First-principles data

We ran MACE-MPA-0 (machine-learned potential) on K$_{5}$BiO$_{5}$ [C2/m, No. 12] and found that its V/N is 20.2 Å³ per atom.
When Cs$_{2}$SiAsP [Ima2, No. 46] is calculated with r2SCAN, the V/N is 34.9 Å³ per atom.